With HSE06, we obtain for MgCrMn<sub>2</sub>B<sub>4</sub> (space group Pmmm) a formation energy of 0.20 eV per atom. Calculations on AmBi (space group R-3m) with LDA yield a formation energy of -0.61 eV per atom. With SevenNet-0 (machine-learned potential), we obtain for Ti<sub>5</sub>Cr (space group Cmmm) a formation energy of -0.02 eV per atom. Calculations on zirconium monosulfide (ZrS) (space group P4/nmm) with LDA yield a formation energy of -1.75 eV per atom.